DFT results

| Compound | Space group | System | Theory | Remark | IP [eV] |
|---|---|---|---|---|---|
| monoclinic Ga2SSeTe(0 1 0) surface | Cm | 3.9 Å slab | DFT (r2SCAN) | - | 5.81 |
| KLiCrO$_4$ (100) | I$\bar{4}$ | 5.5 Å film | DFT (r2SCAN) | - | 5.97 |
| Ag$_2$ZnSiO$_4$ (100) | I$\bar{4}$ | 9.9 Å film | DFT (LDA) | - | 6.38 |
| LaAuZnAs$_2$ (11$\bar{2}$0) | P3m1 | 4.3 Å film | vdW-DF2 | - | 4.18 |
| W$_2$Mo$_3$S$_9$Se | - | ultrathin sheet | TASK | doubtful | 5.75 |
| RbAuCdS$_2$ (001) | Pcca | 3.5 Å film | hybrid DFT (HSE06) | - | 5.48 |
| SrY$_2$F$_8$ (001) | C2 | 5.1 Å film | TM | - | 8.22 |
| Ga$_3$PAs$_2$ (010) | Cmc2$_1$ | 10.2 Å film | optB88-vdW | - | 4.90 |
| SnPtS2Se2 | C2/m | sheet, 1 layer | rev-vdW-DF2 | doubtful | 5.76 |
| Sr2Zn3As2O2 | I4/mmm | (100) surface, 8.1 Å film | DFT (PBEsol) | - | 3.81 |
| Cd$_2$HgS$_2$Se (100) | Cmc2$_1$ | 12.6 Å film | DFT (r2SCAN) | - | 5.99 |
| KNaZnSe$_2$ (001) | C2/c | 5.4 Å film | DFT (r2SCAN) | - | 4.75 |